Computed values

Compound  System  Method  Remark  E_B(Mo 3d5/2) (E_F = 0, calibrated to one experimental line) [eV]  Molybdenum 3d5/2 core-electron binding energy shift (ΔCEBE) from the same level in the substrate [eV]
Mo(110), with half a layer of O in threefold hollows (2×1)  surface Mo atom (bonded to 2 O and 10 Mo, and to O of the adsorbate; 1.0 Å below the adsorbate-free surface's top heavy atom) beside reacted Ti(OiPr)4 (split into C9H21O3Ti (on Mo and O) and C3H7O (on Mo)), coverage 0.55 per nm²  RPBE ΔSCF on r²SCAN+rVV10 geometries  its lab check passed, but had no case like this; other products may be lower  228.33  0.43